DFT results

Bi2SSc3 (C2/m)
functional: BEEF-vdW
density of states within about 0.4 eV of the Fermi level: 0.517 states/eV per atom

Cu6InRh3Sn2 (C2/m), +3% shear strain between [010] and [100]
functional: GGA-PBEsol
density of states within about 0.4 eV of the Fermi level: 0.368 states/eV per atom
energy relative to the unstrained cell: 2.892 meV/atom
shear stress: 2.203 GPa

SSnTe7Zr3 (P3m1), -3.6% biaxial strain in the (0001) plane
functional: MS-PBEl
density of states within about 0.4 eV of the Fermi level: 0.369 states/eV per atom

CuRhZr4 (P4/mmm)
functional: HSE06
density of states within about 0.4 eV of the Fermi level: 0.532 states/eV per atom
highest zone-centre vibration of the computed cell: 230.4 cm⁻¹

ZrVC (I-42d)
functional: mBEEF
density of states within about 0.4 eV of the Fermi level: 0.614 states/eV per atom

niobium carbide (NbC) (P-62m)
functional: WC
density of states within about 0.4 eV of the Fermi level: 0.639 states/eV per atom

AgAuGa2Zr8 (P422)
functional: LDA
density of states within about 0.4 eV of the Fermi level: 1.209 states/eV per atom

Al2Co3Ga (P-3m1)
functional: TM
density of states within about 0.4 eV of the Fermi level: 0.520 states/eV per atom

CaInOSr2 (P4/mmm)
functional: HSE06
density of states within about 0.4 eV of the Fermi level: 0.363 states/eV per atom
highest zone-centre vibration of the computed cell: 394.9 cm⁻¹

Al2Ir6Zn3Zr (Immm)
functional: N12
density of states within about 0.4 eV of the Fermi level: 0.239 states/eV per atom
energy of mixing from Ir2ZnAl and Ir2ZnZr in the Fm-3m structure: -9.561 meV/atom

Co2Ni2Ru (C2/m)
functional: GGA-PBEsol
density of states within about 0.4 eV of the Fermi level: 1.294 states/eV per atom
spin polarisation near the Fermi level: -32.48 %
largest spin moment on one atom: 1.705 μB

Hg4O2TeS (Cm)
functional: SOGGA
density of states within about 0.4 eV of the Fermi level: 0.146 states/eV per atom

As2GaIn5N4 (P1)
functional: GGA-PBEsol
density of states within about 0.4 eV of the Fermi level: 0.110 states/eV per atom
shear modulus (Hill average): 39.79 GPa
Young's modulus (Hill average): 105.6 GPa
highest zone-centre vibration of the computed cell: 541.7 cm⁻¹
energy of mixing from In3N2As and Ga3N2As in the Imm2 structure: 12.64 meV/atom
Poisson's ratio (Hill average): 0.328

germanium ditelluride (GeTe2) (P21/c), at 3 GPa
functional: rVV10
density of states within about 0.4 eV of the Fermi level: 0.371 states/eV per atom

SrMgPdSnGe (C2221)
functional: r2SCAN+rVV10
density of states within about 0.4 eV of the Fermi level: 0.382 states/eV per atom
energy of mixing from SrMgPdGe2 and SrMgPdSn2 in the I-4m2 structure: 4.839 meV/atom

AgIr5 (P4/mmm)
functional: LDA
density of states within about 0.4 eV of the Fermi level: 0.938 states/eV per atom

C3Cr4NTi4 (I4mm)
functional: r²SCAN
density of states within about 0.4 eV of the Fermi level: 0.386 states/eV per atom
highest zone-centre vibration of the computed cell: 678.6 cm⁻¹
energy of mixing from TiCrN and TiCrC in the P4/nmm structure: -6.157 meV/atom

CuRhTe4 (P2/m)
functional: WC
density of states within about 0.4 eV of the Fermi level: 0.463 states/eV per atom

AsP2Sc6Se3 (C2/m)
functional: r²SCAN
density of states within about 0.4 eV of the Fermi level: 0.395 states/eV per atom
highest zone-centre vibration of the computed cell: 304.5 cm⁻¹
energy of mixing from Sc2AsSe and Sc2PSe in the P4/mmm structure: -1.043 meV/atom

Sr2PdAl2Ga (P-6m2)
functional: HSE06
density of states within about 0.4 eV of the Fermi level: 0.543 states/eV per atom
shear modulus (Hill average): 22.22 GPa
Young's modulus (Hill average): 57.38 GPa
elastic constant C11: 93.75 GPa
elastic constant C12: 42.31 GPa
elastic constant C13: 35.27 GPa

Mg2YLu2In (P3m1)
functional: r²SCAN
density of states within about 0.4 eV of the Fermi level: 0.694 states/eV per atom
highest zone-centre vibration of the computed cell: 244.2 cm⁻¹
energy of mixing from Mg2Y3In and Mg2Lu3In in the P-3m1 structure: -1.365 meV/atom

CdInTi10 (C2/m)
functional: r²SCAN
density of states within about 0.4 eV of the Fermi level: 1.222 states/eV per atom
highest zone-centre vibration of the computed cell: 263.0 cm⁻¹
energy of mixing from Ti5In and Ti5Cd in the Cmmm structure: -2.936 meV/atom

AlCu3 (P4/mmm)
functional: WC
density of states within about 0.4 eV of the Fermi level: 0.290 states/eV per atom

Bi3GaO (Pm-3m)
functional: rev-vdW-DF2
density of states within about 0.4 eV of the Fermi level: 0.733 states/eV per atom

SeTe2Ti (P21/m)
functional: r2SCAN+D3(BJ)
density of states within about 0.4 eV of the Fermi level: 0.262 states/eV per atom
highest zone-centre vibration of the computed cell: 283.4 cm⁻¹
energy of mixing from TiSe3 and TiTe3 in the P21/m structure: -12.88 meV/atom

Ag3Mg2Sr (P6/mmm)
functional: optB86b-vdW
density of states within about 0.4 eV of the Fermi level: 0.462 states/eV per atom

Fe4Pd3Pt (C222)
functional: r²SCAN
density of states within about 0.4 eV of the Fermi level: 0.767 states/eV per atom
spin polarisation near the Fermi level: -68.29 %
largest spin moment on one atom: 3.284 μB
energy of mixing from FePt and FePd in the I41/amd structure: -11.15 meV/atom

Ag2Ba3CuO6 (C2/m)
functional: HSE06
density of states within about 0.4 eV of the Fermi level: 0.126 states/eV per atom
energy of mixing from BaCuO2 and BaAgO2 in the P4/mmm structure: -19.25 meV/atom

Zn3PdCu4 (Im-3m)
functional: GGA-PBEsol
density of states within about 0.4 eV of the Fermi level: 0.293 states/eV per atom
highest zone-centre vibration of the computed cell: 258.7 cm⁻¹

L12 Co3V
functional: GGA-PBEsol
density of states within about 0.4 eV of the Fermi level: 0.987 states/eV per atom

GeSe2 (P-3m1)
functional: vdW-DF3-opt2
remark: doubtful
density of states within about 0.4 eV of the Fermi level: 0.379 states/eV per atom

Ir4Ni2AlIn5 (I4/mmm)
functional: WC
density of states within about 0.4 eV of the Fermi level: 0.353 states/eV per atom